First-principles data

According to LC-ωPBE, a Ge dangling bond (backed by two Si and one Ge) near the interface of SiO2 on relaxed Si0.5Ge0.5(001) (0.9 Å into the Si0.5Ge0.5 from interface 1, total charge 0, reaction: Ge• + NH3 → Ge-NH2 + H) (remark: one path at one site in one model; the bonds that change differ from those named; the released atom ends up bonded, not free; not checked against measurements) has an energy of the transition state relative to the final state of 0.22 eV. According to RPBE//rev-vdW-DF2, the reaction Ir(CH2CHCHCH2)(Cp)* → Ir(CH2CHCCH2)(Cp)* + H* on Ir(111) precovered with 5.6 CO per nm² (1.61 nm² cell) (remark: the barrier may be too low, as DFT didn't follow the whole path; the saddle is mainly another motion than the bond's breaking; the reactant is unbound in this method, so this means little) has a barrier height from the adsorbed reactant to the transition state of 0.62 eV. According to B3LYP-D4/C-PCM, the aqueous species SiF<sub>3</sub>–CH<sub>2</sub>NH<sub>2</sub> (before any attack on the bond shown by the dash) has a Si–C distance to the leaving group of 1.837 angstrom. According to r²SCAN on HSE06 geometries, Co on the La site in A-La<sub>2</sub>O<sub>3</sub> (charge +1, spin 5/2, about C3v symmetry, nucleus: O with 1 Co at 1.79 Å and 3 La at 2.62 to 2.70 Å, 1.79 Å from the atom with the most spin, mean of 3 alike) (remark: in a test radical the isotropic part was over 25% off the all-electron value) has a ¹⁷O Fermi contact term of -17.5 MHz and an electron–nuclear dipolar coupling constant T for ¹⁷O (A∥ = A<sub>iso</sub> + 2T) of 2.01 MHz.